DFT results

monoclinic Nb2PdS6 (C2/m), r2SCAN-relaxed structure, b < c < a; r2SCAN + Boltzmann transport with a constant relaxation time (remark: this method missed its lab check on Hall coefficients for a constant mean free path; without dispersion, so weakly bound layers or chains may lie too far apart; it has a gap, or nearly one, in some functional, so may be no metal; the mean Hall coefficient's sign depends on the scattering that is assumed; so anisotropic that a polycrystal's value can lie far from the mean; numerically unsure, as it hardly conducts in one direction); ordinary Hall coefficient R0 in the weak-field limit at 295 K, averaged over directions (negative for electron-like carriers): 34.6 ×10⁻¹⁰ m³/C